First-principles data

We ran SG4 on Ta5Ru (Cmmm) and found that its density of states within about 0.2 eV of the Fermi energy is 0.789 states/eV per atom. We ran DFT (r2SCAN) on ZrV3N4 (I4/mmm) and found that its density of states within about 0.2 eV of the Fermi energy is 0.838 states/eV per atom. We ran DFT (PBEsol) on LuTiAl6 (P4/mmm) and found that its density of states within about 0.2 eV of the Fermi energy is 0.356 states/eV per atom, its Voigt–Reuss–Hill shear modulus is 72.46 GPa, its Young's modulus (Voigt–Reuss–Hill average) is 174.3 GPa, its elastic modulus C11 is 189.0 GPa, its elastic modulus C12 is 50.58 GPa and its elastic modulus C13 is 53.50 GPa. When L12 PtNi3 (-2% (110) biaxial strain) is calculated with MGGAC, the density of states within about 0.2 eV of the Fermi energy is 1.091 states/eV per atom, the mean carrier speed at the Fermi energy is 2.914 10⁵ m/s, the electron spin polarization in an energy window around EF is -73.67 % and the largest atomic spin magnetic moment is 0.864 μ_B. When NiAg4Sn (C2/m) (constrained to the PdAg4Sn lattice) is calculated with BEEF-vdW, the density of states within about 0.2 eV of the Fermi energy is 0.453 states/eV per atom. We ran sX-LDA on YPd5Sb (P4/mmm) and found that its density of states within about 0.2 eV of the Fermi energy is 0.252 states/eV per atom. We ran r²SCAN+rVV10 on TaRh (Cmcm) and found that its density of states within about 0.2 eV of the Fermi energy is 0.662 states/eV per atom and its mean carrier speed at the Fermi energy is 3.950 10⁵ m/s. We ran hybrid DFT (HSE06) on VRh (Pm-3m) and found that its density of states within about 0.2 eV of the Fermi energy is 0.536 states/eV per atom, its electron spin polarization in an energy window around EF is 75.77 % and its largest atomic spin magnetic moment is 1.800 μ_B.